DFT results

At the HSE06 hybrid DFT level, In₂Au₄SbBi in Cccm, no. 66 (remark: doubtful: it includes the strain energy of another functional's geometry) shows a total energy with respect to the Fmmm-ordered phase of 17.61 meV atom⁻¹.
At the WC level, Hf₄N₂O₅ in I4cm, no. 108 shows a mh* (harmonic average over directions) of 1.666 m_0.